Task: estimate the B3LYP-D4/C-PCM result for the first transition state in the aqueous cleavage of the Si-N bond of SiF2-NH in the ring SiF2NH(SiH2NH)2 (a cluster model of silicon nitride) by HF with H3O⁺ (3 further explicit waters, etchant at 1 mol/L, its parts already together, associative path; at this point: Si-F forms and H transfer).
Answer: r(Si–N_leaving) 1.695 Å, abs(ν_imag) 71 cm^-1, Si-F distance (forming bond) 2.834 Å and bond angle between the attacking and departing groups 73 °

Task: estimate the B3LYP-D4/C-PCM result for the fifth intermediate in the aqueous cleavage of the Si-N bond of Si(NH2)2F-NHSiH3 (a cluster model of silicon nitride) by HF (6 further explicit waters, etchant at 1 mol/L, associative path; at this point: adduct).
Answer: r(Si–N_leaving) 1.923 Å, new Si–O bond length 1.716 Å and ∠(new ligand–central atom–leaving group) 94 °

Q: What does B3LYP-D4/C-PCM give for the first transition state (TS1) of aqueous Si–N bond cleavage by H2O, assisted by H3PO4, in the Si(NHSiH3)3-NH2 cluster model of silicon nitride (3 further explicit waters, etchant at 1 mol/L, associative path; at this point: Si-O forms)?
A: The r(Si–N_leaving) is 1.884 Å, the abs(ν_imag) is 41 cm^-1, the Si-O distance (forming bond) is 2.756 Å and the bond angle between the attacking and departing groups is 178 °.

Q: What does B3LYP-D4/C-PCM give for the third intermediate in the aqueous cleavage of the Si-N bond of SiF3-NHSiH3 (a cluster model of silicon nitride) by NH2O⁻ (3 further explicit waters, etchant at 1 mol/L, associative path; at this point: adduct)?
A: The r(Si–N_leaving) is 1.781 Å.

Task: estimate the B3LYP-D4/C-PCM result for the first intermediate in the aqueous cleavage of the Si-N bond of Si(OH)3-N(SiH3)2 (a cluster model of silicon nitride) by F⁻ (3 further explicit waters, etchant at 1 mol/L, associative path; at this point: adduct).
Answer: r(Si–N_leaving) 1.764 Å, new Si–F bond length 1.750 Å and ∠(new ligand–central atom–leaving group) 90 °

Q: What does B3LYP-D4/C-PCM give for the first transition state in the aqueous cleavage of the Si-N bond of SiH(NH2)2-NHSiH3 (a cluster model of hydrogen-rich nitride or polysilazane) by F⁻ (3 further explicit waters, etchant at 1 mol/L, associative path; at this point: Si-F forms)?
A: The r(Si–N_leaving) is 1.735 Å, the abs(ν_imag) is 124 cm^-1, the Si-F distance (forming bond) is 2.401 Å and the bond angle between the attacking and departing groups is 80 °.

Q: What does B3LYP-D4/C-PCM give for the first transition state in the aqueous cleavage of the Si-N bond of Si(OSiH3)2(OH)-NHSiH3 (a cluster model of silicon oxynitride) by F⁻ (3 further explicit waters, etchant at 1 mol/L, associative path; at this point: Si-F forms)?
A: The r(Si–N_leaving) is 1.710 Å, the abs(ν_imag) is 117 cm^-1, the Si-F distance (forming bond) is 2.266 Å and the bond angle between the attacking and departing groups is 82 °.

Q: What does B3LYP-D4/C-PCM give for the fifth intermediate in the aqueous cleavage of the Si-N bond of Si(NHSiH3)F2-NHSiH3 (a cluster model of silicon nitride) by water (helped by H3PO4) (3 further explicit waters, etchant at 1 mol/L, associative path; at this point: adduct)?
A: The r(Si–N_leaving) is 1.961 Å.

Q: What does B3LYP-D4/C-PCM give for the fourth transition state in the aqueous cleavage of the Si-N bond of Si(NH2)2F-NHSiH3 (a cluster model of silicon nitride) by HF with HCl (3 further explicit waters, etchant at 1 mol/L, its parts already together, associative path; at this point: 2 H transfers)?
A: The r(Si–N_leaving) is 1.952 Å and the abs(ν_imag) is 1131 cm^-1.

Q: What does ωB97X-D3(BJ) give for the transition state of the gas-phase ligand exchange Mo((CH3)3CN)2(N(CH3)2)2 + Si2H6 → MoH((CH3)3CN)2(N(CH3)2) + CH3N(CH3)SiH2SiH3 (singlet path)?
A: The Si-N distance (forming bond) is 1.94 Å and the Mayer bond order (MBO) of the Si–N bond being formed is 0.63.

Q: What does B3LYP-D4/C-PCM give for the third intermediate in the aqueous cleavage of the Si-N bond of Si(NH2)(OH)2-N(SiH3)2 (a cluster model of silicon nitride) by OH⁻ (3 further explicit waters, etchant at 1 mol/L, associative path; at this point: adduct)?
A: The r(Si–N_leaving) is 1.828 Å.

Q: What does B3LYP-D4/C-PCM give for the fourth transition state in the aqueous cleavage of the Si-N bond of Si(NH2)2F-NHSiH3 (a cluster model of silicon nitride) by F⁻ (6 further explicit waters, etchant at 1 mol/L, associative path; at this point: 2 H transfers)?
A: The r(Si–N_leaving) is 1.735 Å and the abs(ν_imag) is 962 cm^-1.

Task: estimate the B3LYP-D4/C-PCM result for the sixth transition state in the aqueous cleavage of the Si-N bond of Si(NH2)3-NHSi(OH)3 (a cluster model of silicon nitride) by HF with H3O⁺ (3 further explicit waters, etchant at 1 mol/L, its parts already together, associative path; at this point: 2 H transfers).
Answer: r(Si–N_leaving) 1.975 Å and abs(ν_imag) 1023 cm^-1

Q: What does B3LYP-D4/C-PCM give for the first intermediate in the aqueous cleavage of the Si-N bond of Si(NH2)F2-NH2 (a cluster model of silicon nitride) by acid hydrolysis with H3O⁺ (3 further explicit waters, etchant at 1 mol/L, associative path; at this point: adduct)?
A: The r(Si–N_leaving) is 1.936 Å, the new Si–O bond length is 1.808 Å and the ∠(new ligand–central atom–leaving group) is 176 °.

Task: estimate the B3LYP-D4/C-PCM result for the first transition state in the aqueous cleavage of the Si-N bond of Si(NH2)3-NHSiH3 (a cluster model of silicon nitride) by HF with HCl (3 further explicit waters, etchant at 1 mol/L, its parts already together, associative path; at this point: Si-F forms).
Answer: r(Si–N_leaving) 1.681 Å, abs(ν_imag) 142 cm^-1, Si-F distance (forming bond) 2.392 Å and bond angle between the attacking and departing groups 79 °

Task: estimate the B3LYP-D4/C-PCM result for the second intermediate (Int2) for OH⁻ attack on Si(NH2)3-N(CH3)SiH3 (a cluster representing SiCN) leading to Si–N bond rupture in water (3 further explicit waters, etchant at 1 mol/L, associative path; at this point: adduct).
Answer: r(Si–N_leaving) 1.790 Å, new Si–O bond length 1.663 Å and ∠(new ligand–central atom–leaving group) 94 °

Task: estimate the B3LYP-D4/C-PCM result for the fourth intermediate in the aqueous cleavage of the Si-N bond of Si(NH2)2(OH)-N(SiH3)2 (a cluster model of silicon nitride) by water (helped by H3PO4) (3 further explicit waters, etchant at 1 mol/L, associative path; at this point: adduct).
Answer: r(Si–N_leaving) 1.825 Å

Task: estimate the B3LYP-D4/C-PCM result for the second intermediate that forms as the HF2⁻ ion splits the Si–N bond of an aqueous Si(NH2)(OH)2-NHSiH3 cluster used to model Si3N4 (3 further explicit waters, etchant at 1 mol/L, associative path; at this point: adduct).
Answer: r(Si–N_leaving) 1.975 Å, new Si–F bond length 1.654 Å and ∠(new ligand–central atom–leaving group) 87 °

Task: estimate the ωB97X-D3(BJ) result for the gas-phase reaction Si(CH3)3(N(CH3)2) + SiH3NHSiH3 → Si(CH3)3(N(SiH3)2) + HN(CH3)2 (second reactant: a molecular model of an imide bridge; surface modeled: silicon nitride).
Answer: r(Si–N) for the bond formed in the first product 1.75 Å, Mayer bond order between the newly bonded Si and N atoms in the first product 0.99, Hirshfeld partial charge on Si at the reaction center of the first product 0.43 e, H-N bond length in the second product (bond formed by the reaction) 1.01 Å and Mayer bond order (MBO) of the newly formed H–N bond in the second product 0.98

Task: estimate the B3LYP-D4/C-PCM result for the third transition state in the aqueous cleavage of the Si-N bond of Si(NHSiH3)2F-NHSiH3 (a cluster model of silicon nitride) by HF with H3O⁺ (3 further explicit waters, etchant at 1 mol/L, its parts already together, associative path; at this point: Si-O forms).
Answer: r(Si–N_leaving) 1.712 Å, abs(ν_imag) 95 cm^-1, Si-O distance (forming bond) 2.838 Å and bond angle between the attacking and departing groups 177 °

Q: What does B3LYP-D4/C-PCM give for the first transition state (TS1) in the aqueous reaction of F⁻ with Si(NH2)3-N(CH3)SiH3 (SiCN model cluster, Si-N scission) (3 further explicit waters, etchant at 1 mol/L, associative path; at this point: Si-F forms)?
A: The r(Si–N_leaving) is 1.777 Å, the abs(ν_imag) is 144 cm^-1, the Si-F distance (forming bond) is 2.283 Å and the bond angle between the attacking and departing groups is 179 °.

Task: estimate the B3LYP-D4/C-PCM result for the second transition state in the aqueous cleavage of the Si-N bond of Si(OH)3-NH2 (a cluster model of silicon nitride) by water (6 further explicit waters, in pure water, associative path; at this point: H transfer).
Answer: r(Si–N_leaving) 1.943 Å and abs(ν_imag) 569 cm^-1

Task: estimate the B3LYP-D4/C-PCM result for the third intermediate in the aqueous cleavage of the Si-N bond of Si(NH2)3-N(SiH3)2 (a cluster model of silicon nitride) by HF with acetic acid (3 further explicit waters, etchant at 1 mol/L, its parts already together, associative path; at this point: adduct).
Answer: r(Si–N_leaving) 1.813 Å

Q: What does B3LYP-D4/C-PCM give for the fourth transition state in the aqueous cleavage of the Si-N bond of Si(NH2)2(OH)-NHSiH3 (a cluster model of silicon nitride) by water (helped by ethylenediamine) (3 further explicit waters, etchant at 1 mol/L, associative path; at this point: Si-N breaks)?
A: The r(Si–N_leaving) is 2.500 Å and the abs(ν_imag) is 133 cm^-1.

Q: What does B3LYP-D4/C-PCM give for the first activated complex in the rupture of the Si-N bond of the SiCN model cluster Si(OH)3-NHCH3 by H2O in aqueous medium (3 further explicit waters, in pure water, associative path; at this point: Si-O forms and H transfer)?
A: The r(Si–N_leaving) is 1.942 Å, the abs(ν_imag) is 796 cm^-1, the Si-O distance (forming bond) is 1.991 Å and the bond angle between the attacking and departing groups is 174 °.

Task: estimate the ωB97X-D3(BJ) result for the transition state of the gas-phase reaction Si(CH3)3(N(CH3)2) + cyclo[OSiH2OSiH2] → Si(CH3)3(OSiH2OSiH2N(CH3)2) (singlet path; second reactant: a molecular model of a siloxane ring of two Si; surface modeled: silica).
Answer: Si-N distance (forming bond) 1.84 Å and Mayer bond order (MBO) of the Si–N bond being formed 0.80

Q: What does B3LYP-D4/C-PCM give for the first transition state in the aqueous cleavage of the Si-N bond of Si(NHSiH3)(OH)2-NHSiH3 (a cluster model of silicon nitride) by acid hydrolysis with H3O⁺ (3 further explicit waters, etchant at 1 mol/L, associative path; at this point: Si-O forms)?
A: The r(Si–N_leaving) is 1.710 Å, the abs(ν_imag) is 103 cm^-1, the Si-O distance (forming bond) is 2.285 Å and the bond angle between the attacking and departing groups is 83 °.

Q: What does ωB97X-D3(BJ) give for the reactant complex of the gas-phase reaction Si(CH3)3(NHSi(CH3)3) + Si(OH)3(Si(OH)3) → Si(CH3)3(Si(OH)3) + Si(CH3)3(NHSi(OH)3) (singlet; second reactant: a molecular model of an oxygen vacancy, which is an Si-Si bond; surface modeled: silica)?
A: The silicon–nitrogen distance for the bond that the reaction cleaves is 1.75 Å, the MBO(Si–N) for the bond broken during the reaction is 0.98, the Si–Si distance (breaking bond) is 2.33 Å, the Mayer bond index of the scissile Si–Si bond is 0.88, the Si–Si distance (bond formed in the reaction) is 4.40 Å and the Si–Si Mayer bond order (bond formed in the reaction) is 0.00.

Q: What does B3LYP-D4/C-PCM give for the third intermediate in the aqueous cleavage of the Si-N bond of Si(NH2)3-NHSi(NH2)3 (a cluster model of silicon nitride) by OH⁻ (3 further explicit waters, etchant at 1 mol/L, associative path; at this point: adduct)?
A: The r(Si–N_leaving) is 1.941 Å, the new Si–O bond length is 1.672 Å and the ∠(new ligand–central atom–leaving group) is 93 °.

Q: What does B3LYP-D4/C-PCM give for the fourth transition state in the aqueous cleavage of the Si-N bond of Si(NH2)2F-NHSiH3 (a cluster model of silicon nitride) by water (helped by F⁻) (3 further explicit waters, etchant at 1 mol/L, associative path; at this point: Si-N breaks)?
A: The r(Si–N_leaving) is 2.445 Å and the abs(ν_imag) is 179 cm^-1.

Q: What does B3LYP-D4/C-PCM give for the second transition state for Si–N bond cleavage in the SiBN cluster model Si(NH2)3-NHBH2 by HF and H3O⁺ in aqueous solution (3 further explicit waters, etchant at 1 mol/L, its parts already together, associative path; at this point: H transfer)?
A: The r(Si–N_leaving) is 1.752 Å and the abs(ν_imag) is 494 cm^-1.

Task: estimate the B3LYP-D4/C-PCM result for the first transition state in the aqueous cleavage of the Si-N bond of Si(OH)3-NH2 (a cluster model of silicon nitride) by H3PO4 with H3O⁺ (3 further explicit waters, etchant at 1 mol/L, its parts already together, associative path; at this point: Si-O forms).
Answer: r(Si–N_leaving) 1.867 Å, abs(ν_imag) 147 cm^-1, Si-O distance (forming bond) 2.351 Å and bond angle between the attacking and departing groups 174 °